Simulation summary

Crystal & System & Theory & Remark & Result \\
\hline
Rh(C2H4)(CO)2* → Rh(CO)2* + C2H4* on Rh(111) & - & harmonic transition-state theory on rev-vdW-DF2 & this method missed its lab check on barriers; DFT didn't follow the whole path & log10 of the forward rate constant in s⁻¹ (200 °C) 5.9; log10 of the forward rate constant in s⁻¹ (300 °C) 7.1; log10 of the forward rate constant in s⁻¹ (400 °C) 8.0; log10 of the backward rate constant in s⁻¹ (300 °C, per site at unit coverages) 8.2 \\
elementary step CH3N* → CH3* + N* on the Ni-terminated (100) surface of δ-Ni2Si (axes b < a < c) & - & harmonic transition-state theory on optB88-vdW//rev-vdW-DF2 & the same calculation in rev-vdW-DF2 missed its lab check on barriers & log10 of the forward rate constant in s⁻¹ (200 °C) -1.8; log10 of the forward rate constant in s⁻¹ (300 °C) 0.9; log10 of the forward rate constant in s⁻¹ (400 °C) 2.7; log10 of the backward rate constant in s⁻¹ (300 °C, per site at unit coverages) 4.1 \\
splitting of surface-bound CH3 into surface-bound CH2 and one hydrogen adatom on the silicon/titanium-terminated (131) face of C54 TiSi2 (a-axis shortest, c-axis longest) & - & harmonic transition-state theory on RPBE//rev-vdW-DF2 & - & log10 of the forward rate constant in s⁻¹ (200 °C) 4.5; log10 of the forward rate constant in s⁻¹ (300 °C) 5.9; log10 of the forward rate constant in s⁻¹ (400 °C) 6.9; log10 of the backward rate constant in s⁻¹ (300 °C, per site at unit coverages) 6.6 \\
the reaction chain-C6* → 2 CCC* on Al-terminated γ-TiAl(110) & chain-C6: a chain of bare carbon atoms & harmonic transition-state theory on RPBE//rev-vdW-DF2 & - & log10 of the forward rate constant in s⁻¹ (200 °C) -1.1; log10 of the forward rate constant in s⁻¹ (300 °C) 1.5; log10 of the forward rate constant in s⁻¹ (400 °C) 3.3; log10 of the backward rate constant in s⁻¹ (300 °C, per site at unit coverages) -3.6 \\
the reaction IrF6* → IrF5* + F* on Ir(111) precovered with 9.7 F per nm² & 1.03 nm² cell & harmonic transition-state theory on optB88-vdW//rev-vdW-DF2 & the same calculation in rev-vdW-DF2 missed its lab check on clean surfaces' barriers; may be too fast, as any rise to the separated fragments isn't counted & log10 of the forward rate constant in s⁻¹ (200 °C) 7.1; log10 of the forward rate constant in s⁻¹ (300 °C) 8.1; log10 of the forward rate constant in s⁻¹ (400 °C) 8.8; log10 of the reaction probability per collision from the gas (300 °C, if the layer doesn't block it) 0.0 \\
reaction BC* → B* + C* on Si-terminated PtSi(011) (axes b < a < c) & - & harmonic transition-state theory on rev-vdW-DF2 & this method missed its lab check on barriers; the surface itself rearranges; a much lower path may exist & log10 of the forward rate constant in s⁻¹ (200 °C) -10.4; log10 of the forward rate constant in s⁻¹ (300 °C) -6.3; log10 of the forward rate constant in s⁻¹ (400 °C) -3.4; log10 of the backward rate constant in s⁻¹ (300 °C, per site at unit coverages) 5.8 \\
cleavage of nitrogen from surface-bound CH3CH(CH3)NC(CH3)N, with CH3CH(CH3)NCCH3 and N both staying adsorbed, on θ-CuAl2(001) terminated by aluminum & - & harmonic transition-state theory on optB88-vdW//rev-vdW-DF2 & the same calculation in rev-vdW-DF2 missed its lab check on barriers & log10 of the forward rate constant in s⁻¹ (200 °C) 3.8; log10 of the forward rate constant in s⁻¹ (300 °C) 5.3; log10 of the forward rate constant in s⁻¹ (400 °C) 6.3; log10 of the backward rate constant in s⁻¹ (300 °C, per site at unit coverages) 4.9 \\
reaction EtCpH* → (EtCp)* + H* on Al/Ir-terminated IrAl(110) & EtCpH: 1-ethylcyclopentadiene & harmonic transition-state theory on RPBE//rev-vdW-DF2 & - & log10 of the forward rate constant in s⁻¹ (200 °C) 2.9; log10 of the forward rate constant in s⁻¹ (300 °C) 4.7; log10 of the forward rate constant in s⁻¹ (400 °C) 6.0; log10 of the backward rate constant in s⁻¹ (300 °C, per site at unit coverages) 2.8; log10 of the reaction probability per collision from the gas (300 °C) -9.7 \\